* RuAg$_3$Co$_2$ (P3m1, No. 156), in the RuNi$_3$Co$_2$ lattice: rSCAN (remark: doubtful) magnetic moment 0.07 Bohr magnetons per atom